Calculated properties

Compound  Symmetry  System  Theory  Result
MoPt3Si2  P4/mmm  -  r2SCAN-L  enthalpy of formation -0.09 eV per atom
LiFeO$_2$  I4$_1$/amd  ↑↑↓↓ spin order  DFT (PBEsol)  magnetic moment per atom 0.00 μ_B/atom